DFT results

* tetragonal ScTaO4 (space group I-4m2), (100)-oriented surface, d_slab = 7.8 Å: r²SCAN ionisation energy 7.35 eV
* AlAs, (110)-oriented surface, d_slab = 14.1 Å: PBE+D3 ionisation energy 5.22 eV; vs measured: AlAs (F-43m): ionisation energy 6 eV
* TiSnS4 (space group Imma), (110) surface, 5.0 Å film: GGA-PBEsol ionisation energy 6.01 eV
* In2TeS, sheet: r²SCAN (remark: doubtful) ionisation energy 5.30 eV
* Sn3Se5S (space group R3), sheet, 2 layers: PBE+D3(BJ) (remark: doubtful) ionisation energy 6.08 eV
* HfZrO4 (space group P21/m), (010) surface, 5.4 Å film: GGA-PBEsol ionisation energy 5.84 eV
* tetragonal InGa2P3 (space group I-4m2), (100)-oriented surface, d_slab = 3.9 Å: HSE06@PBE ionisation energy 5.74 eV
* rutile-type CaBr2, (001)-oriented surface, d_slab = 4.4 Å: GGA-PBE ionisation energy 7.33 eV